Calculations on a pair made of Sn at the Ga position and a Zn-on-Ga antisite defect in Ga1 In1 O4 Zn1 in P2/m (Ga and Zn ordered in rows, charge +1, spin 1/2, about C1 symmetry, nucleus: Zn with 4 O at 1.95 to 2.11 Å, part of the defect, 2.11 Å from the atom with the most spin) with PBEsol on HSE06 geometries (remark: the isotropic part lacks core polarization) yield an isotropic hyperfine coupling constant of ⁶⁷Zn of -7.94 MHz and an axial hyperfine parameter b(⁶⁷Zn) (where A∥ = a + 2b) of -0.60 MHz.

With r2SCAN on HSE06 geometries, we obtain for the Zn interstitial in zinc-blende Si₀.₅Ge₀.₅ (an ordered alloy, charge +1, spin 1/2, about Td symmetry, nucleus: Zn with 4 Si at 2.50 Å and 6 Ge at 2.83 Å, part of the defect and with the most spin) (remark: the isotropic part lacks core polarization) an isotropic hyperfine coupling constant of ⁶⁷Zn of 774 MHz and an axial hyperfine parameter b(⁶⁷Zn) (where A∥ = a + 2b) of 0.00 MHz.

With r2SCAN on HSE06 geometries, we obtain for Zn at the Ge position in tetragonal GeO₂ (charge 0, spin 1, about Cs symmetry, nucleus: Zn with 6 O at 1.94 to 2.09 Å, part of the defect, 2.09 Å from the atom with the most spin) (remark: the isotropic part lacks core polarization) an isotropic hyperfine coupling constant of ⁶⁷Zn of -24.8 MHz and an axial hyperfine parameter b(⁶⁷Zn) (where A∥ = a + 2b) of 8.30 MHz.

With r2SCAN on HSE06 geometries, we obtain for a pair made of Ag at the Zn position and an O vacancy defect in O1 Zn1 (charge +2, spin 1/2, about Cs symmetry, nucleus: Zn with 4 O at 1.96 to 2.01 Å, 3.28 Å from the atom with the most spin, mean of 2 alike) (remark: the isotropic part lacks core polarization) an isotropic hyperfine coupling constant of ⁶⁷Zn of -5.85 MHz and an axial hyperfine parameter b(⁶⁷Zn) (where A∥ = a + 2b) of -0.77 MHz.

Calculations on a pair made of Zn at the Ga position and the Li interstitial in β-Ga₂O₃ in C2/m (charge +2, spin 1, on the Ga site with 4 O at a mean 1.84 Å, about Cs symmetry, nucleus: Zn with 4 O at 1.80 to 2.08 Å, 1 Ga at 2.50 Å and 1 Li at 2.50 Å, part of the defect, 2.99 Å from the atom with the most spin) with DD-PBE0 on HSE06 geometries (remark: the isotropic part lacks core polarization) yield an isotropic hyperfine coupling constant of ⁶⁷Zn of 0.18 MHz and an axial hyperfine parameter b(⁶⁷Zn) (where A∥ = a + 2b) of 0.08 MHz.

Calculations on a pair made of C at the O position and Zn at the Al position in alpha-Al₂O₃ (charge -1, spin 1, about C1 symmetry, nucleus: Zn with 4 O at 1.95 to 2.16 Å and 1 C at 2.14 Å, part of the defect, 2.14 Å from the atom with the most spin) with DD-PBE0 on HSE06 geometries (remark: the isotropic part lacks core polarization) yield an isotropic hyperfine coupling constant of ⁶⁷Zn of 29.3 MHz and an axial hyperfine parameter b(⁶⁷Zn) (where A∥ = a + 2b) of 4.91 MHz.

With r2SCAN on HSE06 geometries, we obtain for a pair made of Be at the Ga position and Zn at the Ga position in Ga1 N1 (charge -1, spin 1/2, about C1 symmetry, nucleus: Zn with 4 N at 1.97 to 2.30 Å, part of the defect, 2.3 Å from the atom with the most spin) (remark: the isotropic part lacks core polarization) an isotropic hyperfine coupling constant of ⁶⁷Zn of -44.2 MHz and an axial hyperfine parameter b(⁶⁷Zn) (where A∥ = a + 2b) of 6.79 MHz.

With r2SCAN on HSE06 geometries, we obtain for a pair made of Zn at the Sn position and Zn at the Sn position in cassiterite (SnO₂) (charge -3, spin 1/2, about Cs symmetry, nucleus: Zn with 6 O at 2.05 to 2.21 Å, part of the defect, 2.21 Å from the atom with the most spin) (remark: the isotropic part lacks core polarization) an isotropic hyperfine coupling constant of ⁶⁷Zn of -8.73 MHz and an axial hyperfine parameter b(⁶⁷Zn) (where A∥ = a + 2b) of -0.49 MHz.

With HSE06, we obtain for a pair made of a substitutional Bi atom and a substitutional Zn atom in Si (charge 0, spin 1/2, about Cs symmetry, nucleus: Zn with 3 Si at 2.33 to 2.44 Å and 1 Bi at 2.66 Å, part of the defect, 2.44 Å from the atom with the most spin) (remark: probably depends on the cell's size; the isotropic part lacks core polarization) an isotropic hyperfine coupling constant of ⁶⁷Zn of -21.6 MHz and an axial hyperfine parameter b(⁶⁷Zn) (where A∥ = a + 2b) of 10.5 MHz.